At the PBEsol on HSE06 geometries level, substitutional Te in Si (charge +1, spin 1/2, about Td symmetry, nucleus: Si with 4 Si at 2.35 to 2.36 Å, 5.76 Å from the atom with the most spin, mean of 12 alike) (remark: probably depends on the cell's size; sensitive to the k-mesh) shows a Voronoi spin population of the atom of 0.005 electrons.